Simulation summary

Q: What does DFT-r2SCAN give for the (001) surface of Ag24OS7Br8 in P-1?
A: The surface energy per unit area is 0.2 J m-2.

Task: estimate the DFT-r2SCAN result for a (11$\bar{2}$1)-oriented surface of beta-niobium subnitride in P$\bar{3}$1m.
Answer: surface energy per unit area 2.4 J m-2

Task: estimate the DFT-r2SCAN result for a (10$\bar{1}$0)-oriented surface of Co$_5$MnAu$_6$O$_{12}$ in C2/m.
Answer: surface energy per unit area 1.2 J m-2

Task: estimate the DFT-r2SCAN result for a (001)-oriented surface of Zn$_{24}$Se$_6$S$_{17}$ in I$\bar{4}$m2.
Answer: surface energy per unit area 0.5 J m-2

Q: What does r2SCAN+D4 give for a (0001)-oriented surface of GeSi$_4$Cl$_2$ in P$\bar{3}$m1?
A: The surface energy per unit area is 0.1 J m-2.

Q: What does DFT-r2SCAN give for a (221)-oriented surface of Hf$_2$OsSi$_2$ in P4/mbm?
A: The surface energy per unit area is 2.3 J m-2.

Task: estimate the DFT-r2SCAN result for a (0001)-oriented surface of Ca$_3$SbBO$_3$ in P6$_3$/mmc (remark: may be polar).
Answer: surface energy per unit area 1.1 J m-2

Q: What does DFT-r2SCAN give for a (11$\bar{2}$6)-oriented surface of CoMnScSbO$_6$ in R3 (remark: may be polar)?
A: The surface energy per unit area is 1.2 J m-2.

Task: estimate the r2SCAN+U result for a (100)-oriented surface of Cu$_2$Ga$_4$O$_7$ in C2/m.
Answer: surface energy per unit area 0.7 J m-2

Q: What does DFT-r2SCAN give for a (101)-oriented surface of LiGa$_2$PN$_4$ in I$\bar{4}$?
A: The surface energy per unit area is 2.3 J m-2.

Task: estimate the r2SCAN+rVV10 result for the (20-1) surface of Ag2TiTe3 in C2/m (remark: perhaps lowered by a distortion).
Answer: surface energy per unit area 0.3 J m-2

Q: What does r2SCAN+rVV10 give for a (0001)-oriented surface of AsS$_3$ in P321?
A: The surface energy per unit area is 0.1 J m-2.

Q: What does DFT-r2SCAN give for the (210) surface of MnB2 in Pnma?
A: The surface energy per unit area is 2.3 J m-2.

Q: What does r2SCAN+rVV10 give for the (210) surface of RbNbO3 in Pm-3m?
A: The surface energy per unit area is 0.9 J m-2.

Q: What does DFT-r2SCAN give for the (12-32) surface of BaSr3Te2Se2 in R-3m?
A: The surface energy per unit area is 0.5 J m-2.

Task: estimate the r2SCAN+rVV10 result for a (11$\bar{2}$0)-oriented surface of MoAs$_2$Te$_2$ in P3m1.
Answer: surface energy per unit area 1.0 J m-2

Q: What does DFT-r2SCAN give for a (0001)-oriented surface of Sc$_3$AlN$_2$ in P6$_3$/mmc?
A: The surface energy per unit area is 1.8 J m-2.

Task: estimate the DFT-r2SCAN result for a (10$\bar{1}$4)-oriented surface of NaTiO(OH)$_3$ in R$\bar{3}$.
Answer: surface energy per unit area 0.3 J m-2

Q: What does r2SCAN+rVV10 give for the (01-11) surface of BaPb2TeSe2 in P-3m1?
A: The surface energy per unit area is 0.5 J m-2.

Q: What does DFT-PBEsol give for a (001)-oriented surface of UHf$_3$C$_4$ in P4/nmm?
A: The surface energy per unit area is 1.3 J m-2.

Task: estimate the DFT-r2SCAN result for the (100) surface of Ni5CuGe2 in I4/mmm (no spin).
Answer: surface energy per unit area 1.9 J m-2

Q: What does r2SCAN+rVV10 give for a (111)-oriented surface of NiIrSb$_2$ in Pnnm (spin-paired calculation)?
A: The surface energy per unit area is 1.4 J m-2.

Task: estimate the DFT-r2SCAN result for a (110)-oriented surface of Nb$_5$Re$_2$Os in I4/mmm.
Answer: surface energy per unit area 2.9 J m-2

Q: What does DFT-r2SCAN give for a (110)-oriented surface of LiTaIr$_2$ in Fm$\bar{3}$m?
A: The surface energy per unit area is 2.7 J m-2.